DFT results

hybrid DFT (HSE06) predicts that the V_N-As_N associate in hexagonal GaN (net spin moment: 0 μB for charge +1, 1 μB for charge 0, metastable defect configuration for charge +1) has a transition level above valence band (+1/0) of 2.63 eV and a transition level below conduction band (+1/0) of 0.59 eV. hybrid DFT (HSE06) predicts that Mn on Hf's site in HfZrO4 (P21) (an ordered alloy) (remark: less sure for a partly filled d or f shell; a charge may not be stable; the carriers may be the host's own; the host's gap may be too narrow; this method missed its lab check) has a transition level above valence band (+2/+1) of 0.31 eV and a transition level below conduction band (+2/+1) of 5.43 eV. r2SCAN with HSE06 band edges predicts that Ta_i in wurtzite BeO (P6_3mc) (remark: a lower state may be missing; not converged with the cell's size; spin-orbit coupling matters here, and is left out; less sure for a partly filled d or f shell; the host's gap may be too narrow) has a transition level above valence band (-1/-2) of 7.96 eV and a transition level below conduction band (-1/-2) of 1.61 eV. DD-RSH-CAM gives F_i in InAl3As4 (P-43m) (atomically ordered alloy) (remark: a lower state may be missing; this method missed its lab check) a transition level above valence band (+1/-1) of 0.37 eV and a transition level below conduction band (+1/-1) of 1.88 eV. r2SCAN+rVV10 with HSE06 band edges + a hydrogenic model with r2SCAN's band mass predicts that Ag_i in zinc blende CdTe (F-43m) (remark: a lower state may be missing; spin-orbit coupling matters here, and is left out; less sure for a partly filled d or f shell) has a transition level above valence band (+1/0) of 1.56 eV and a transition level below conduction band (+1/0) of 0.01 eV. hybrid DFT (HSE06) gives amorphous gallium zinc oxide (Ga:Zn = 1:2 in atomic ratio) with interstitial oxygen (site whose relaxed q = 0 state is a peroxy group, bonds in Å: first O to Ga 1.86 and Zn 2.09, second O to Zn 1.91 and 2.12) (remark: a learned potential made the glass; not checked against measurements, and a related check on crystals missed; one site in one model) a transition level above valence band (0/-2) of 1.39 eV. r2SCAN with HSE06 band edges gives Ag_i in cubic perovskite SrTiO3 (remark: a lower state may be missing; less sure for a partly filled d or f shell; the host's gap is unsure) a transition level above valence band (+3/+2) of 1.34 eV, a transition level below conduction band (+3/+2) of 1.99 eV, a transition level above valence band (+2/+1) of 1.70 eV and a transition level below conduction band (+2/+1) of 1.63 eV. hybrid DFT (HSE06) gives La on Ca's site next to O on F's site in CaF2 (Fm-3m) (in its lowest form at each charge) (remark: not checked against measurements) a transition level above valence band (+1/0) of 3.02 eV, a pressure coefficient of the transition level's height above the valence band (+1/0) of -11 meV/GPa and a pressure coefficient of the transition level's depth below the conduction band (+1/0) of 87 meV/GPa. DD-RSH-CAM predicts that Ta_i in cristobalite-like GeSe2 (I-42d) (remark: a lower state may be missing; spin-orbit coupling matters here, and is left out; less sure for a partly filled d or f shell; a charge may not be stable; this method missed its lab check) has a transition level above valence band (+2/+1) of 1.37 eV, a transition level below conduction band (+2/+1) of 1.48 eV, a transition level above valence band (+1/0) of 1.54 eV, a transition level below conduction band (+1/0) of 1.31 eV, a transition level above valence band (-2/-3) of 2.58 eV and a transition level below conduction band (-2/-3) of 0.27 eV. DD-r2SCAN predicts that Ge on Si's site next to S on C's site in 4H-SiC (P63mc) (on the hexagonal site of C and the hexagonal site of Si, net spin 1 μB at charge +1 and 0 μB at charge 0) (remark: the pair isn't bound at some charges) has a transition level above valence band (+1/0) of 2.95 eV and a transition level below conduction band (+1/0) of 0.55 eV. HISS predicts that interstitial C in monoclinic ZrO2 (P21/c) (net spin 1 μB at charge -1 and 0 μB at charge -2, in a metastable form at charge -2) (remark: one charge is never the lowest (negative U); this method missed its lab check) has a transition level above valence band (-1/-2) of 4.38 eV and a transition level below conduction band (-1/-2) of 1.76 eV. hybrid DFT (HSE06) gives La on Hf's site next to a vacancy of O in HfSiO4 (I41/amd) (in its lowest form at each charge) (remark: not checked against measurements) a transition level above valence band (-1/-2) of 6.63 eV, a pressure coefficient of the transition level's height above the valence band (-1/-2) of 12 meV/GPa and a pressure coefficient of the transition level's depth below the conduction band (-1/-2) of 13 meV/GPa.